Calculated properties

Task: estimate the ωB97X-D3(BJ) result for the abstraction reaction Ta(CH3)3Cl2 + O → Ta(CH2)(CH3)2Cl2 + OH in the gas phase.
Answer: Hirshfeld partial charge on the Ta atom of the first product 0.65 e, distance between the newly bonded O and H atoms in the second product 0.98 angstrom, Mayer bond index for the O-H bond formed in the second product 0.99 and Hirshfeld charge on O in the second product -0.17 e